compound & system & method & remark & result \\
\hline
α-cristobalite SiO2(101) slab terminated by 4.9 single Si–OH groups per nm² of surface & etch step (*CH2)(*O)2SiF + HCl(g) → (*CH2)(*O)SiClF + *OH (HCl breaking the Si-O back bond; CH2 in place of one of the site's O neighbours), cell area 1.63 nm² & r²SCAN+rVV10 & not checked against measurements & adsorption energy ΔE_ads of the unreacted species (more negative = more strongly bound) -0.36 eV; product energy minus the sum of the isolated reactant energies 0.77 eV; energy of reaction from isolated reactants to product at the most favorable site sampled 0.11 eV \\
Si(100)-(2×1) with one NH2 and one H per dimer, all NH2 on the same side of the dimer row & reaction N-H* + Hf(NEtMe)4 → N-Hf(NEtMe)3* + HNEtMe (first ligand exchange), 1.18 nm² supercell & RPBE//r²SCAN+rVV10 & not checked against measurements & E_ads of the unreacted molecule (negative = bound) 0.82 eV; reaction energy from separated reactants to separated products 0.08 eV; E(separated products, best site found) − E(separated reactants) 0.17 eV; ΔE_rxn from the separated reactants to the adsorbed products, prior to desorption 1.15 eV; energy needed to release the adsorbed product into the gas phase -1.08 eV \\